{"compound": "α-cristobalite SiO2(101) with 4.9 OCH3 per nm²", "system": "etch step (*O)3Si(OCH3) + HF(g) + HF(g) → (*O)2SiF(OCH3) + *OH + HF(g) (HF breaking the Si-O back bond, with a second HF as the proton's relay), 1.63 nm² slab model", "method": "rev-vdW-DF2//r2SCAN+rVV10", "remark": "r2SCAN+rVV10 missed its lab check on barriers", "E_a (from the adsorbed state) [eV]": 1.11, "ΔE‡ measured from the separated reactants [eV]": 0.16, "transition-state energy relative to the adsorbed products [eV]": 0.05}
{"compound": "clean germanium (001) surface with a 2×1 reconstruction", "system": "reaction GeH3CH3(g) → GeH2CH3* + H* (dissociative adsorption) at neighbouring atoms of two dimers in one row (bare Ge and bare Ge), lateral cell area of 2.56 nm²", "method": "HSE06-D3(BJ)//r2SCAN+rVV10", "remark": "r2SCAN+rVV10 missed its lab check on barriers", "E_a from the adsorbed state [eV]": 0.80, "apparent barrier referenced to separated reactants [eV]": 0.12, "reverse barrier [eV]": 1.71, "overall barrier height, largest energy difference between any state and a later, higher one [eV]": 0.80}
{"compound": "β-Si3N4(0001) with 6.0 NH2 and 6.0 NH per nm²", "system": "etch step (*N)2(*NH)Si(CH3) + HF(g) → (*N)2(*NH)SiF + CH4(g) (HF replacing CH3), 1.50 nm² cell", "method": "r2SCAN+rVV10", "remark": "this method missed its lab check on barriers; a higher saddle may lie on the way", "E_a (from the adsorbed state) [eV]": 2.09, "ΔE‡ measured from the separated reactants [eV]": 1.29, "transition-state energy relative to the adsorbed products [eV]": 3.29}
{"compound": "Si(110) surface with each topmost Si atom bonded to one H atom", "system": "etch step (*Si)(*SiH)2Si(CH3) + H2O(g) → (*Si)(*SiH)Si(CH3)(OH) + *SiH2 (H2O breaking the Si-Si chain bond), 1.25 nm² slab model", "method": "HSE06-D3(BJ)//r2SCAN+rVV10", "remark": "r2SCAN+rVV10 missed its lab check on barriers", "E_a (from the adsorbed state) [eV]": 2.69, "ΔE‡ measured from the separated reactants [eV]": 2.51, "reverse barrier [eV]": 1.72}